First-principles data

GeBi2Te4 (R-3m, no. 166), -0.5% strain applied along the [0001] axis
functional: rVV10
calculated E_g: 0.48 eV
experiment: unstrained GeBi2Te4 (R-3m): band gap 0.2 eV (0 K)

MoHgInF6 (P312, no. 149), using the MoZnInF6 cell parameters
functional: PBEsol
remark: without LO-TO splitting
highest-frequency Γ mode without LO–TO splitting: 456 cm^-1

Mg3ZnO4 (P4/nmm), -2.25% biaxial strain in the (001) plane
functional: vdW-DF-cx
cell volume per atom: 9.4 Å³/atom

MoSnO4 (P213, no. 198)
functional: PBEsol
cell volume per atom: 16.0 Å³/atom